Computed values

titanium(I) fluoride (F-43m), pressurized to 10 GPa / PBE (remark: doubtful: it includes the strain energy of another functional's geometry) / enthalpy relative to the P42/mmc phase: 272.7 meV per atom